crystal  space group  method  remark  result
tetragonal BaAgSe2  No. 123  r²SCAN+rVV10  -  enthalpy of formation -1.20 eV per atom
monoclinic C9H20Cl4N4O2Si  No. 4  r²SCAN+rVV10  -  conduction-band effective mass at 15° from [101] 2.4 m0; conduction-band effective mass at 11° from [10−1] 4.1 m0
trigonal K3WCl2F6  No. 164  r²SCAN+U  -  main component V_zz of the EFG tensor at Cl 1.83 ×10²¹ V/m²; Cl-site field-gradient asymmetry parameter 0.00; abs(C_Q) for Cl 3.62 MHz; highest Cl NQR frequency 1.81 MHz; main component V_zz of the EFG tensor at F 7.96 ×10²¹ V/m²; F-site field-gradient asymmetry parameter 0.65
tetragonal Mg4Ag5Sn  No. 123  r²SCAN  -  C_abs/V of a small sphere in water (400–700 nm) 11 μm²/μm³; C_abs/V of a small sphere in water (700–1350 nm) 2.9 μm²/μm³
tetragonal Sr2MnPd4As3  No. 115  r²SCAN  -  As 4p electron count per atom (filled states) 4.0; DOS-weighted average of E − E_F over occupied As 4p states -3.58 eV
tetragonal lithium tetrahydridoberyllate  No. 121  r²SCAN  -  abs(C_Q) for Be 0.077 MHz; highest Be NQR frequency 0.039 MHz; main component V_zz of the EFG tensor at H 0.84 ×10²¹ V/m²; H-site field-gradient asymmetry parameter 0.55; abs(C_Q) for H 0.058 MHz; highest H NQR frequency 0.052 MHz
rhombohedral Nb2V3Mn  No. 166  r²SCAN  -  bulk modulus (K) 173 GPa
orthorhombic La4Co2Cu  No. 63  r²SCAN  -  theoretical band gap E_g 0.00 eV
cubic Ca6BiO8  No. 225  r²SCAN  -  C_abs/V of a small sphere in water (400–700 nm) 1.6 μm²/μm³; C_abs/V of a small sphere in water (700–1350 nm) 0.36 μm²/μm³
monoclinic Zn4Ga4Sn  No. 12  r²SCAN  -  enthalpy of formation 0.10 eV per atom
trigonal BaCaGa4O8  No. 162  r²SCAN  -  Ba 5p electron count per atom (filled states) 5.9; centroid of the occupied Ba 5p PDOS (E_VBM = 0) -10.64 eV; Ga 4s electron count per atom (filled states) 0.5; centroid of the occupied Ga 4s PDOS (E_VBM = 0) -5.42 eV; Ga 4p electron count per atom (filled states) 0.8; centroid of the occupied Ga 4p PDOS (E_VBM = 0) -3.11 eV
monoclinic HoB12H12  No. 15  HSE06  4f levels left out  theoretical min. direct gap 1.60 eV